First-principles data

We ran HSE on Pb2Mg2S3Se (R-3m) and found that its E_form is -1.00 eV atom⁻¹.
We ran HSE on Zn₂MgTe₃ (Imm2, No. 44) and found that its mean atomic volume is 30.6 Å³ per atom.
When PdV (Pm-3m) is calculated with HSE (remark: without LO-TO splitting), the highest phonon wavenumber at q = 0 (without LO–TO splitting) is 168 cm⁻¹.
We ran GGA-PBEsol on SnZn₂Ti₂ (Cmmm, No. 65) and found that its E_form is -0.27 eV atom⁻¹.
When LaGaSe2 (P21) is calculated with HISS+SOC (remark: without LO-TO splitting), the highest phonon wavenumber at q = 0 (without LO–TO splitting) is 237 cm⁻¹.
When V2Cr3 (I4/mmm) (+0.5% biaxial strain in the (110) plane) is calculated with GGA-PBEsol, the lowest ω_opt(Γ) (< 0 if imaginary) is 134.7 cm⁻¹.
We ran TM on ScMn2Si2 (I4/mmm) (on the lattice of DyMn2Si2) and found that its mean density of states in a window of roughly ±0.2 eV centred on EF is 0.585 states/eV per atom, its spin polarization around the Fermi energy is -26.21 % and its largest local spin magnetic moment μ_spin is 2.059 μ_B.
When Ir2SbAsSe2 (P21) is calculated with HSE, the calculated direct gap Eg,dir is 2.130 eV.
When Eu₂O₂Se (P3̄m1, No. 164) is calculated with SevenNet-l3i5 (machine-learned potential) (remark: without LO-TO splitting), the highest phonon wavenumber at q = 0 (without LO–TO splitting) is 367 cm⁻¹.
In the lab, Ga2O3 (R-3c) shows a smallest direct gap of 5.3 eV (α (corundum)). We ran WC on α-Ga2O3 (R-3c) and found that its calculated direct gap Eg,dir is 2.975 eV.
When Hg₄Be₂TeSe₅ (Cm, No. 8) ((001)-plane biaxial strain: -4.5%) is calculated with HSE, the largest Te–ligand distance in the first coordination shell is 2.748 Å and the strain perpendicular to the (001) plane is 3.222 %.
We ran GGA-PBEsol on MoW₂ (Fmmm, No. 69) and found that its intrinsic resistivity at 300 K is 5.7 μΩ·cm.
When h-BN (P63/mmc) (at 2 GPa) is calculated with r2SCAN+rVV10, the relative volume change is -4.136 %.
We ran r²SCAN on Ag2S3 (Fdd2) and found that its E_form is -0.03 eV atom⁻¹.
We ran HISS on AlCuW (Imma, No. 74) and found that its mean density of states in a window of roughly ±0.2 eV centred on EF is 0.197 states/eV per atom.
We ran SCAN on silver aluminum sulfide (R3m, No. 160) (remark: doubtful: it includes the strain energy of another functional's geometry) and found that its structural energy difference relative to the R3̄m form is 41.24 meV/atom.
When PbGe6Si (P3m1) is calculated with MS2, the calculated E_gap is 0.00 eV.
When In₇NP₆ (I4̄m2, No. 119) is calculated with GFN1-xTB (tight binding) (remark: without LO-TO splitting), the highest phonon wavenumber at q = 0 (without LO–TO splitting) is 383 cm⁻¹.
We ran optB88-vdW on phi-In₂Ag (I4/mcm, No. 140) and found that its mean density of states in a window of roughly ±0.2 eV centred on EF is 0.423 states/eV per atom.
When lithium hexahydridoplatinate(IV) (Fm3̄m, No. 225) ((001)-plane biaxial strain: +3.6%) is calculated with LDA, the mean atomic volume is 8.0 Å³ per atom.
We ran SevenNet-l3i5 (machine-learned potential) on PbO2 (Pnma) and found that its structural energy difference relative to the Pnnm form is 57.96 meV/atom.
When HgCd₃Se₃Te (Cm, No. 8) is calculated with PET-MAD-S 1.6 (machine-learned potential), the E_form is -0.59 eV atom⁻¹.
We ran GGA-PBEsol on Ni₂LaMgSb₂ (P3̄m1, No. 164) (keeping the MgLaNi₂As₂ lattice) (remark: without LO-TO splitting) and found that its highest phonon wavenumber at q = 0 (without LO–TO splitting) is 341 cm⁻¹.
We ran rVV10 on MgSbO2F (P21/m) (+1% uniaxial strain along [001]) and found that its mean atomic volume is 13.9 Å³ per atom.